| Compound | Case | Functional | r_min(Ag–S), charge state q = +1 [Å] | r_min(Ag–S), charge state q = -1 [Å] |
|---|---|---|---|---|
| sphalerite (ZnS) | Ag_i center | HSE06 | 2.44 | 2.35 |